ordered CdSe0.4Te0.6 (space group I-4m2, No. 119) by PET-OMAD-S (machine-learned potential) → formation energy -0.44 eV per atom
FeB (iron monoboride) (space group Cmcm, No. 63), (001) slab, film 8.9 angstroms in thickness by PBEsol → mean distance to the nearest neighbour 1.935 Å, distance between the film's outermost nuclei 7.314 Å, shortest distance between two atoms 1.783 Å
ordered SnS0.5Se0.5 (space group Amm2, No. 38), 2D slab, 4 layers thick by rev-vdW-DF2 → mean distance to the nearest neighbour 2.664 Å, height between the outermost atoms 20.31 Å, mean spacing of the layers 5.822 Å
GaY3N4 (space group P3m1), neutral N vacancy (site 3 of 4), 32-atom cell by HSEsol → computed widest gap near the Fermi level 0.454 eV, computed gap between filled and empty levels 0.000 eV
PtPdMg2 (space group C2/m, No. 12), (010) slab, film 9.0 angstroms in thickness by PBE → surface energy 1.03 J/m²
HfZr2CN2 (space group P3m1, No. 156), neutral vacant Zr site (next to 6 N), 24-atom simulation cell, with respect to the elemental phases by PBEsol → formation energy 3.87 eV
Na2Cd3Se2S2 (space group Cmm2) by LDA (remark: doubtful: it includes the strain energy of another functional's geometry) → formation energy -0.75 eV per atom
SrCuFeO3 (space group Amm2, No. 38) by PBEsol → lattice constant a 3.437 Å, lattice constant b 3.947 Å, lattice constant c 11.49 Å, density 5.434 g/cm³, mean distance to the nearest neighbour 2.010 Å, shortest distance between two atoms 1.850 Å
Ga3AlSb2As2 (space group P-4m2, No. 115) by PBEsol → computed widest gap near the Fermi level 0.354 eV, computed gap between filled and empty levels 0.354 eV
zinc-blende ZnS (space group F-43m), (110) surface, 11.4 Å film by PBEsol → computed band gap 2.35 eV; vs expt.: bulk ZnS (zincblende, F-43m): band gap 3.68 eV (300 K)
Ni2Cu5 (space group C2/m, No. 12) by PET-OMat-S (machine-learned potential) → volume 11.4 Å³ per atom
InGaAl4As6 (space group P2), neutral As vacancy (next to 2 Al, 1 Ga and 1 In), 24-atom cell by r2SCAN (remark: doubtful) → net spin moment of the cell 0.331 μB, largest spin moment on one atom 0.032 μB
TiVGe4 (space group F222, No. 22), (110) slab, film 4.3 angstroms in thickness by rSCAN → density of states within about 0.2 eV of the Fermi level 0.415 states/eV per atom
PbGe3STeSe2 (space group Pm) by GLLB-SC → hole mass (harmonic mean over directions) 0.487 m_e
Ba2SrTi3O9 (space group P4mm, No. 99), neutral vacant O site (site 5 of 6), 30-atom simulation cell, with respect to the elemental phases by PBE → formation energy 5.48 eV
cubic diamond (carbon), (110) slab, 16.4 Å film with H-terminated surfaces by PBE → distance between the film's outermost nuclei other than H 15.11 Å, shortest distance between two atoms other than H 1.524 Å